First-principles data

Compound, Symmetry, System, Method, Remark, Result
Mo3Se8V, "Pmm2, no. 25", "neutral vacant Se site (Va_Se) (site 2 of 4), periodic cell with 24 atoms", HSE06, "doubtful: the cells may be in different spin or electronic states, so their differences needn't come from the stated change", density of states within about 0.4 eV of the Fermi level 0.083 states/eV per atom
AgCo6Cu, "Pmm2, no. 25", -, PBEsol, -, formation energy 0.2 eV/atom
Al2BrClS2, "Cm, no. 8", "neutral vacant S site (Vac_S) (site 2 of 2), 36-atom supercell, referenced to the pure elements", PBEsol+D3, doubtful: it includes the strain energy of another functional's geometry, formation energy 3.9 eV
Nb4Ta3, "I4/mmm, no. 139", "Mo dopant on a Ta site (Mo_Ta) (site 1 of 2), 1 in every 15 substituted", r2SCAN, -, substitution energy -0.3 eV
Ga3Nb4V, "I4/mcm, no. 140", -, PBEsol, -, density of states within about 0.4 eV of the Fermi level 0.713 states/eV per atom; shear modulus (Hill average) 95.47 GPa; Young's modulus (Hill average) 243.6 GPa; elastic constant C11 331.1 GPa; elastic constant C12 115.9 GPa; elastic constant C13 104.0 GPa
Hg2MgSSe2, "Cmc21, no. 36", "(110) slab, film thickness 12.6 Å", LDA, -, ionization energy 5.8 eV
PdNi3N, Cm, "neutral Ni vacancy (site 2 of 4), 30-atom cell", r2SCAN, "doubtful: the average over energy may be far from the value at the Fermi level itself, and can even change the other way", density of states within about 0.4 eV of the Fermi level 0.941 states/eV per atom
Bi2Cs5K, "P-6m2, no. 187", "Na dopant on a K site (Na_K), 1 in every 4 substituted", PBEsol, -, substitution energy 0.2 eV
Cu2O2S2Sr2Zn, "I4/mmm, no. 139", "(100) slab, film thickness 7.9 Å", r2SCAN, -, electron affinity 3.1 eV
cubic F3Ti, -, "Cl dopant on a F site (Cl_F), 1 in every 24 substituted", PBEsol, -, density of states within about 0.4 eV of the Fermi level 0.546 states/eV per atom; spin polarisation near the Fermi level 92.30 %; net spin moment of the cell 8 μB; largest spin moment on one atom 0.769 μB
In2RuY6, "P31m, no. 157", "Cd dopant on an In site (Cd_In), 1 in every 6 substituted", HSE06, doubtful: this method may have relaxed the cell to another structure than the given one, density of states within about 0.4 eV of the Fermi level 0.826 states/eV per atom
O4TiZr, "I41md, no. 109", "neutral vacant Zr site (Vac_Zr), 36-atom supercell, referenced to the pure elements", vdW-DF-C09, doubtful: it includes the strain energy of another functional's geometry, formation energy 16.6 eV
MoN6TaW4, "P3m1, no. 156", "C dopant on a N site (C_N) (site 2 of 6), 1 in every 24 substituted", r2SCAN, -, substitution energy 1.3 eV
Au5Ag5Sn2, C2/m, "Pd substituting for Au (next to 7 Ag, 3 Au and 2 Sn), 1 in 15", PBEsol, -, density of states within about 0.4 eV of the Fermi level 0.301 states/eV per atom
Au3Y, "Pmmn, no. 59", -, WC, -, density of states within about 0.4 eV of the Fermi level 0.360 states/eV per atom
AgLa5Zn4, "P4/mmm, no. 123", -, PBEsol, without LO-TO splitting, highest zone-center phonon frequency 123 cm-1
RhTaZr2, "P4/mmm, no. 123", -, LDA, -, density of states within about 0.2 eV of the Fermi level 0.903 states/eV per atom; mean Fermi velocity 3.605 10⁵ m/s
BaCuF6, R-3m, -, PBEsol, -, net magnetic moment 0.1 μB/atom
Fr2ZnCdSbAs, Cm, -, PET-MAD-S 1.6 (machine-learned potential), -, volume 37 Å³/atom
C2MnO6, "R-3, no. 148", "2D form, 1L", LDA, -, electron affinity 6.5 eV
Pt4Pd4Bi, I4/mmm, "(110) surface, 12.0 Å film", HSE06, -, work function 5.4 eV
AgBr4CuZn, "P222, no. 16", -, PBEsol, -, longitudinal speed of sound in a polycrystal 2.522 km/s; transverse speed of sound in a polycrystal 1.191 km/s; elastic Debye temperature 133.0 K
Al2CN2Ti5, "R-3m, no. 166", "Bi dopant on a Ti site (Bi_Ti) (next to 6 N), 1 in every 20 substituted", r2SCAN, -, lattice constant a 3.055 Å; lattice constant c 48.68 Å; mean distance from the doped site to its 6 nearest neighbours 2.358 Å; change in volume per atom 3.692 %
Ca5Zn4Ge, -, "(110) film, about 10 Å thick (on the ordered crystal's own axes)", rev-vdW-DF2, -, density of states within about 0.2 eV of the Fermi level 0.763 states/eV per atom
Ni3PdSe6, "R3, no. 146", "neutral vacant Se site (Vac_Se) (site 2 of 2), 30-atom supercell, referenced to the pure elements", HSE06, doubtful: it includes the strain energy of another functional's geometry, formation energy 0.7 eV
Al3Ru6TaTi2, "P-3m1, no. 164", "neutral vacant Al site (Vac_Al) (site 2 of 2), periodic cell with 36 atoms", r2SCAN-L, -, density of states within about 0.4 eV of the Fermi level 0.744 states/eV per atom
La2PdZn, "P21/m, no. 11", "(110) slab, film thickness 10.6 Å", rev-vdW-DF2, doubtful: it includes the strain energy of another functional's geometry, surface energy 1.1 J/m2
1T-NbS2, P-3m1, "Li substituting for Nb, 1 in 9", r2SCAN+SOC, -, density of states within about 0.4 eV of the Fermi level 0.391 states/eV per atom
Ti4Zr, "I4/m, no. 87", -, PBEsol, -, formation energy 0.1 eV/atom
Cu3AsS4, Pmn21, "P substituting for S (site 2 of 3), 1 in 16", PBEsol, -, substitution energy 0.8 eV
N3Nb2Ti, "P-6m2, no. 187", "neutral vacant Nb site (Vac_Nb) (site 3 of 3), periodic cell with 48 atoms", r2SCAN, -, density of states within about 0.4 eV of the Fermi level 0.353 states/eV per atom
Al6Cu2NiPt, "Cm, no. 8", "(010) slab, film thickness 4.1 Å", HSE06, -, density of states within about 0.2 eV of the Fermi level 0.349 states/eV per atom